First-principles data

Q: What does WC give for CaPdAg (No. 74)?
A: The volume per atom is 19.6 Å³/atom.